{"formula": "monoclinic Li2V(CO3)(PO4)", "sg": "P2_1", "xc": "r²SCAN+U shifted to the HSE06 gap", "onset of direct absorption at 1 per μm [eV]": 3.52, "calculated onset above band gap [eV]": 0.11, "onset of direct absorption at 10 per μm [eV]": 5.46, "direct absorption at 589 nm [per μm]": 0.00, "efficiency of an ideal solar cell 0.5 μm thick by direct absorption [%]": 1.1}
{"formula": "triclinic Ti2O(PO4)2·2H2O", "sg": "P-1", "xc": "r²SCAN shifted to the HSE06 gap", "onset of direct absorption at 1 per μm [eV]": 4.71, "calculated onset above band gap [eV]": 0.20, "onset of direct absorption at 10 per μm [eV]": 4.90, "direct absorption at 589 nm [per μm]": 0.00, "efficiency of an ideal solar cell 0.5 μm thick by direct absorption [%]": 0.0}
{"formula": "triclinic C4H9N3O6", "sg": "P1", "xc": "r²SCAN+rVV10 shifted to the HSE06 gap", "onset of direct absorption at 1 per μm [eV]": 5.92, "calculated onset above band gap [eV]": 0.36, "onset of direct absorption at 10 per μm [eV]": 6.93, "direct absorption at 589 nm [per μm]": 0.00, "efficiency of an ideal solar cell 0.5 μm thick by direct absorption [%]": 0.0}
{"formula": "monoclinic Li3YBi2S6", "sg": "C2/m", "xc": "r²SCAN shifted to the HSE06 gap", "onset of direct absorption at 1 per μm [eV]": 3.13, "calculated onset above band gap [eV]": 0.53, "onset of direct absorption at 10 per μm [eV]": 3.32, "direct absorption at 589 nm [per μm]": 0.00, "efficiency of an ideal solar cell 0.5 μm thick by direct absorption [%]": 3.0}
{"formula": "SmY3V4O16", "sg": "C222", "xc": "r²SCAN shifted to the HSE06 gap", "remark": "4f levels left out", "onset of direct absorption at 1 per μm [eV]": 4.84, "calculated onset above band gap [eV]": 0.35, "onset of direct absorption at 10 per μm [eV]": 5.23, "direct absorption at 589 nm [per μm]": 0.00, "efficiency of an ideal solar cell 0.5 μm thick by direct absorption [%]": 0.0}
{"formula": "NaUO2(BO3)", "sg": "Pbcm", "xc": "r²SCAN shifted to the HSE06 gap", "onset of direct absorption at 1 per μm [eV]": 4.08, "calculated onset above band gap [eV]": 0.17, "onset of direct absorption at 10 per μm [eV]": 4.15, "direct absorption at 589 nm [per μm]": 0.00, "efficiency of an ideal solar cell 0.5 μm thick by direct absorption [%]": 0.0}
{"formula": "Be2B24C", "sg": "C222", "xc": "r²SCAN shifted to the HSE06 gap", "onset of direct absorption at 1 per μm [eV]": 3.46, "calculated onset above band gap [eV]": 0.21, "onset of direct absorption at 10 per μm [eV]": 4.10, "direct absorption at 589 nm [per μm]": 0.00, "efficiency of an ideal solar cell 0.5 μm thick by direct absorption [%]": 1.6}
{"formula": "DyFeTeO6", "sg": "P-31c", "xc": "r²SCAN+U shifted to the HSE06 gap", "remark": "4f levels left out", "onset of direct absorption at 1 per μm [eV]": 3.92, "calculated onset above band gap [eV]": 0.05, "onset of direct absorption at 10 per μm [eV]": 4.60, "direct absorption at 589 nm [per μm]": 0.00, "efficiency of an ideal solar cell 0.5 μm thick by direct absorption [%]": 0.1}
{"formula": "SiP4H8", "sg": "P21/c", "xc": "r²SCAN+rVV10 shifted to the HSE06 gap", "onset of direct absorption at 1 per μm [eV]": 4.45, "calculated onset above band gap [eV]": 0.15, "onset of direct absorption at 10 per μm [eV]": 4.83, "direct absorption at 589 nm [per μm]": 0.00, "efficiency of an ideal solar cell 0.5 μm thick by direct absorption [%]": 0.0}
{"formula": "triclinic C14H26NiO6", "sg": "P-1", "xc": "r²SCAN+rVV10 shifted to the HSE06 gap", "onset of direct absorption at 1 per μm [eV]": 4.45, "calculated onset above band gap [eV]": 0.34, "onset of direct absorption at 10 per μm [eV]": 4.83, "direct absorption at 589 nm [per μm]": 0.00, "efficiency of an ideal solar cell 0.5 μm thick by direct absorption [%]": 0.0}
{"formula": "monoclinic NaFeV2O7", "sg": "C2", "xc": "r²SCAN+U shifted to the HSE06 gap", "onset of direct absorption at 1 per μm [eV]": 3.82, "calculated onset above band gap [eV]": 0.10, "onset of direct absorption at 10 per μm [eV]": 4.00, "direct absorption at 589 nm [per μm]": 0.00, "efficiency of an ideal solar cell 0.5 μm thick by direct absorption [%]": 0.2}
{"formula": "tetragonal Na2SrZrF8", "sg": "I-4", "xc": "r²SCAN shifted to the HSE06 gap", "onset of direct absorption at 1 per μm [eV]": 8.60, "calculated onset above band gap [eV]": 0.05, "onset of direct absorption at 10 per μm [eV]": 9.34, "direct absorption at 589 nm [per μm]": 0.00, "efficiency of an ideal solar cell 0.5 μm thick by direct absorption [%]": 0.0}
{"formula": "triclinic C24H16Cu2FeI4N8", "sg": "P-1", "xc": "r²SCAN+rVV10 shifted to the HSE06 gap", "onset of direct absorption at 1 per μm [eV]": 3.36, "calculated onset above band gap [eV]": 0.22, "onset of direct absorption at 10 per μm [eV]": 3.56, "direct absorption at 589 nm [per μm]": 0.00, "efficiency of an ideal solar cell 0.5 μm thick by direct absorption [%]": 2.4}
{"formula": "monoclinic LaZnCl5", "sg": "C2/c", "xc": "r²SCAN+rVV10 shifted to the HSE06 gap", "onset of direct absorption at 1 per μm [eV]": 6.05, "calculated onset above band gap [eV]": 0.10, "onset of direct absorption at 10 per μm [eV]": 6.14, "direct absorption at 589 nm [per μm]": 0.00, "efficiency of an ideal solar cell 0.5 μm thick by direct absorption [%]": 0.0}
{"formula": "rhombohedral Cs6PbF8", "sg": "R-3", "xc": "r²SCAN shifted to the HSE06 gap", "onset of direct absorption at 1 per μm [eV]": 6.22, "calculated onset above band gap [eV]": 0.08, "onset of direct absorption at 10 per μm [eV]": 6.34, "direct absorption at 589 nm [per μm]": 0.00, "efficiency of an ideal solar cell 0.5 μm thick by direct absorption [%]": 0.0}
{"formula": "rhombohedral ordered Rb0.5Na0.5HgBr3", "sg": "R-3", "xc": "r²SCAN+rVV10 shifted to the HSE06 gap", "onset of direct absorption at 1 per μm [eV]": 3.76, "calculated onset above band gap [eV]": 0.51, "onset of direct absorption at 10 per μm [eV]": 4.04, "direct absorption at 589 nm [per μm]": 0.00, "efficiency of an ideal solar cell 0.5 μm thick by direct absorption [%]": 0.7}